GaRuSr2 (R3m), +0.75% biaxial strain in the (0001) plane by DFT (r2SCAN) -> strain normal to the (0001) plane -0.440 %
HfPtSSe3 (P3m1), +4.5% biaxial strain in the (0001) plane by HSE06+D3 -> strain normal to the (0001) plane -4.200 %
r-BN, +2% biaxial strain in the (0001) plane by r2SCAN+rVV10 -> strain normal to the (0001) plane 0.075 %
AlGa3N3P (R3m), +2% biaxial strain in the (0001) plane by DFT (r2SCAN) -> strain normal to the (0001) plane -0.876 %